First-principles data

Task: estimate the PBE result for Sb4PO4Cl [C2/m, No. 12].
Answer: mean distance from Sb to its 3 nearest neighbours 2.245 Å